Calculated properties

compound  symmetry  functional  bulk modulus [GPa]
Hg₃PbS₄  P-43m  DFT (PBEsol)  53